Calculated properties

At the RPBE on r2SCAN geometries level, Zr on Pd's site in amorphous Pd80Si20 (mean over sites) (remark: the same calculation in r2SCAN missed its lab check; a learned potential made the glass; some hops end in hardly any well; some hops differ from the host atom's; sites were chosen for an easy hop of the host's atom) shows an excess activation energy of vacancy-mediated hopping over Pd's own (hop barrier difference less vacancy binding) of -0.02 eV.

At the DFT-r2SCAN level, substitutional Hf on the Pd site in amorphous Pd80Si20 (arithmetic mean over sites) (remark: this method missed its lab check; a learned potential made the glass; some hops differ from the host atom's; sites were chosen for an easy hop of the host's atom) shows an excess activation energy of vacancy-mediated hopping over Pd's own (hop barrier difference less vacancy binding) of 0.11 eV.